Simulation summary

| Compound | Space group | Method | H$_{V}$ (empirical estimate) [GPa] | Longitudinal sound velocity v$_{l}$ (polycrystalline) [km/s] | Transverse wave speed c$_{T}$ in a polycrystalline solid [km/s] | Debye temperature Θ$_{D}$ from the average sound velocity [K] |
|---|---|---|---|---|---|---|
| cubic Al$_{4}$As$_{3}$P | P$\bar{4}$3m, No. 215 | DFT (PBEsol) | 6.187 | 6.205 | 3.477 | 409.5 |